Simulation summary

Within DFT-r2SCAN, hexagonal Zr2Ta3Ir (P63/mmc) is found to have a quadrupole coupling size (Ta) of 711 MHz and a highest NQR line (Ta) of 140 MHz.